Crystal & System & Method & Remark & Result \\
\hline
In-Ga-Zn oxide (amorphous, 1:3:2 metal atomic ratio) & metal with a share of the trapped electrons at an O vacancy holding one H (charge -1; with two electrons trapped on metals) & LAK ΔSCF on r2SCAN geometries & not checked against measurements; a learned potential made the glass; most sites may ionize in a larger cell; some sites include a lasting rearrangement of the glass; most sites are probably less stable than at charge +1 & 1σ of the Zn 2p CLS (N = 5 sites with Zn as that atom) 0.51 eV \\
gas-phase reaction As(NCO)3 → As(NCO)2 + NCO & - & PBE0-D3(BJ) & not checked against measurements & bond dissociation enthalpy (BDE) at 298 K 314.3 kJ mol⁻¹; entropy change of the reaction at 298 K and 1 bar 167 J/(mol K) \\
tellurium-doped Si$_{3}$Ge (P-4m2) containing 7.5×10²⁰ cm⁻³ of substitutional Te_Ge (6.25% of that sublattice) & ordered alloy, periodic array of neutral dopants, at the undoped r2SCAN lattice & DFT (r2SCAN) & not checked against measurements & spin-orbit-induced change in the band-filling energy E$_{F}$ − E$_{c}$ of the undoped host at equivalent rigid-band electron doping 0.000 eV \\
P replacing In near the interface of Al$_{2}$O$_{3}$ on In-terminated InP(001) & 0.9 Å into the InP from interface 1, the upper cation-terminated (001) face of InP against Al2O3, at a site bonded to 3 O + 2 P, Fermi level at the VBM of InP, against black P and tetragonal In & HISS & one site in one model; a charge may be bound only by the small cell; a hybrid's energy for a metal is a doubtful reference; not checked against measurements & defect formation energy in charge state -2 6.06 eV \\
gas-phase reaction SbH2Me → SbH2 + Me & - & ωB97M(2)//PBE0-D3(BJ) & - & bond dissociation enthalpy (BDE) at 298 K 243.6 kJ mol⁻¹ \\
clean Mo(110) & bis(ethylbenzene)molybdenum adsorbed on a full inhibitor layer of aniline (bound by aniline → C6H6N* + ½ H2; 2.6 per nm²), 1.54 nm² cell & optB88-vdW//r2SCAN+rVV10 & not checked against measurements; a structure isn't fully relaxed & molecular ΔE$_{ads}$ (negative for binding) -1.10 eV \\
stack of α-In2Se3-type In2S3 (fourfold side down), α-In2Se3-type In2S3 (fourfold side down) and α-In2Se3-type In2S3 (fourfold side up) (bottom to top) in AbBcA BaAcB AcBbA stacking & sites lettered from the bottom, anions in capitals & optB86b-vdW & not checked against measurements; rough, as the gap is nearly or fully closed & Δz between the facing atomic planes of layers 1 and 2 (bottom layer = 1) 2.932 Å; Δz between the facing atomic planes of layers 2 and 3 (bottom layer = 1) 2.820 Å \\
loss of SiI$_{3}$ from cyclo[C(CH$_{2}$CH$_{3}$)(SiI$_{3}$)CHCHCHCH](a) to give EtCp(a) + SiI$_{3}$(a) on CoSi$_{2}$ (Si-terminated (111) surface) & - & rev-vdW-DF2 & this method missed its lab check & forward barrier E$_{a}$,fwd, referenced to the adsorbed reactant 0.82 eV; E$_{a}$,app (from the gas-phase reactant) 0.02 eV \\